Computed values

Within GGA-PBE, As substituting for S (next to 2 Ga and 1 Ge) in Ga4GeS8 [C2/m] (1 in 24) is found to have a M_tot per cell of 1 μB and a maximum spin magnetic moment on a single atom of 0.288 μB. Y substituting for Zr in HfZrO4 [I41/a] (1 in 4) was studied in r²SCAN, where its M_tot per cell equals 1 μB and its maximum spin magnetic moment on a single atom equals 0.121 μB. A neutral vacancy on the N sublattice (site 1 of 8) in GeSi₅N₈ [Pm, #6] (28-atom supercell) was studied in GGA-PBE, where its M_tot per cell equals 0.907 μB and its maximum spin magnetic moment on a single atom equals 0.151 μB. Within BLYP, Fe replacing Zn (site 4 of 4) in Zn₂MgO₃ [P3m1, #156] (8.33% Fe doping) (remark: doubtful: the moment doesn't fit the electron count, so bands are partly filled on this k-mesh) is found to have a M_tot per cell of 4.188 μB and a maximum spin magnetic moment on a single atom of 3.639 μB. In replacing Ti in TiO₂ [I4₁/amd, #141] (+2.4% biaxial strain in the (001) plane, 1/8 doping) was studied in PBEsol+U, where its M_tot per cell equals 1 μB and its maximum spin magnetic moment on a single atom equals 0.083 μB. Within r²SCAN+D3(BJ), a neutral vacancy on the Si sublattice in Ge₂SiN₄ [Cc, #9] (28-atom supercell) is found to have a M_tot per cell of 4 μB and a maximum spin magnetic moment on a single atom of 0.566 μB. A neutral F interstitial in α-cristobalite GeO2 [P41212] (24-atom cell) was studied in GGA-PBEsol, where its M_tot per cell equals 1 μB and its maximum spin magnetic moment on a single atom equals 0.503 μB. Within r²SCAN+rVV10, As replacing S (next to 3 Zr) in ZrHfS₄ [P3̄m1, #164] (substituted fraction x = 1/16) (remark: doubtful) is found to have a M_tot per cell of 0.312 μB and a maximum spin magnetic moment on a single atom of 0.088 μB. Within GGA-PBE, Al replacing Ga in B2 GaCo (substituted fraction x = 1/16) is found to have a M_tot per cell of 0.795 μB and a maximum spin magnetic moment on a single atom of 0.057 μB. Within GGA-PBE, Cl replacing O (next to 1 V) in MoV₂TiO₁₀ [P4mm, #99] (10% Cl doping) (remark: doubtful: the moment doesn't fit the electron count, so bands are partly filled on this k-mesh) is found to have a M_tot per cell of 0.875 μB and a maximum spin magnetic moment on a single atom of 0.224 μB. A neutral vacancy on the Si sublattice in SnMg₂SiN₄ [I4̄, #82] (32-atom supercell) was studied in GGA-PBE, where its M_tot per cell equals 4.002 μB. Ga replacing Sn in SnCrCuS₄ [Imma, #74] (substituted fraction x = 1/4) was studied in PBEsol+U (remark: doubtful), where its M_tot per cell equals 0.001 μB and its maximum spin magnetic moment on a single atom equals 3.098 μB.